- PdPtGe (P4/nmm), (100) surface, 5.7 Å thick: MS-B86bl electron work function 4.67 eV
- Ni2Mn3O8 (C2/m), Cu_Ni, site fraction 1/8: hybrid DFT (HSE06) calculated width of the largest electronic gap close to EF 3.018 eV, calculated HOMO-LUMO energy gap ΔEHL 3.018 eV, total spin moment ms of the cell 21 μB, largest atomic spin magnetic moment 2.724 μB
- CoRuCuAl3 (I4/mmm): DFT-PBEsol atomic volume 12.5 Å^3/atom
- Pt3Cu2 (R-3m): MEAM (force field) isotropic shear modulus μ (Hill approximation) 55.36 GPa, E_VRH 152.7 GPa, C11 339.6 GPa, C12 193.0 GPa, C13 161.4 GPa, C33 234.7 GPa
- V6Pd3Ni2Ag (C2/m): MACE-MPA-0 (machine-learned potential) isotropic shear modulus μ (Hill approximation) 76.16 GPa, E_VRH 200.9 GPa, highest Γ-point phonon frequency of the simulation cell 257.9 cm⁻¹, energy of mixing ΔE_mix (reference states: V2PdAg and V2PdNi, both in space group P4/mmm) 15.19 meV per atom, ν (Hill average) 0.319, polycrystalline longitudinal elastic wave velocity vl 5.782 km/s
- SnGe3O8 (P2/m), Se substituting for O (site 3 of 4), 1 in 32: hybrid DFT (HSE06) energy of substitution 6.13 eV
- Ba4N2FBr (R-3m), As_N, site fraction 1/8: MACE-MPA-0 (machine-learned potential) energy of substitution -0.49 eV
- Ta3NbC2N2 (P3m1), v_N⁰ (next to 1 Nb and 3 Ta), 32-atom simulation cell, with respect to the elemental phases: mBEEF (remark: doubtful: it includes the strain energy of another functional's geometry) energy of formation 1.98 eV
- BaRhGe3 (I4mm), (100) surface, 4.5 Å thick: MACE-MPA-0 (machine-learned potential) surface energy 0.64 J/m²
- TaNiAl2, slab cut parallel to the (110) plane, film thickness ~8 Å, plane indexed on the ordered lattice, Ga replacing the outermost Al atoms: optB88-vdW electron work function 4.55 eV
- YGaN2 (P3m1), (11-20) surface, 7.0 Å thick: DFT (r2SCAN) surface energy 0.87 J/m²
- NbMoN2 (P6_3/mmc), (11-20) surface, 5.8 Å thick: DFT (LDA) electron work function 3.82 eV
- Na2PbCdCl6 (R3), Mg_Na (site 1 of 2), site fraction 1/8: DFT (LDA) calculated width of the largest electronic gap close to EF 3.142 eV, calculated HOMO-LUMO energy gap ΔEHL 0.000 eV
- LaPtGa2, (001) film, about 9 Å thick (on the ordered crystal's own axes), with In for the outermost Ga: optB88-vdW electron work function 4.32 eV
- Fe2GeSi (P4/mmm): mTASK density of states within about 0.2 eV of the Fermi energy 0.160 states/eV per atom
- Y2Pt2Sn (P4/mbm), (100) surface, 7.6 Å thick: r2SCAN+SOC electron work function 3.39 eV
- V3Mo5N8 (P-6m2), Ti_V (site 1 of 2), 11.1% Ti doping: hybrid DFT (HSE06) density of states within about 0.4 eV of the Fermi energy 0.324 states/eV per atom
- MnCu2Ga (Fm-3m), (110) surface, 8.3 Å thick: DFT (r2SCAN) (remark: doubtful: it includes the strain energy of another functional's geometry) surface energy 1.32 J/m²
- SrCaY4O8 (F-43m): DD-r2SCANH calculated electronic band gap 6.71 eV
- Zr3AlC2 MAX phase, Cl_C, site fraction 1/12: DFT (LDA) density of states within about 0.4 eV of the Fermi energy 0.355 states/eV per atom
- Ca5ZnO6 (C2/m), Ga_Zn, site fraction 1/4: PET-OMat-S (machine-learned potential) energy of substitution 0.18 eV
- TaNb5C6 (R32), S_C (site 3 of 3), site fraction 1/12: DFT-PBEsol energy of substitution 0.64 eV
- Y2SiMoO8 (C2), neutral F interstitial, 24-atom cell, from the pure elements: DFT-PBEsol (remark: doubtful: it relaxed to a cell whose proportions differ from the given one's by over 8%) energy of formation 0.78 eV
- Ti5Mo3 (P4/mmm): vdW-DF3-opt2 density of states within about 0.2 eV of the Fermi energy 1.592 states/eV per atom